Simulation summary

| Formula | Symmetry | Method | Result |
|---|---|---|---|
| orthorhombic AlVO4 | Cmcm | LC-ωPBE | calculated energy gap 10.22 eV |
| CoRh | Amm2 | r2SCAN | near-Fermi-level density of states (DOS, window half-width ≈ 0.2 eV) 0.887 states/eV per atom; spin polarization near the Fermi level -38.77 %; largest single-site spin moment (m_max) 2.151 μB |